Sr<sub>2</sub>NiIr<sub>3</sub>Sn<sub>4</sub> (space group P-4m2, No. 115) | r2SCAN | enthalpy of formation: -0.47 eV per atom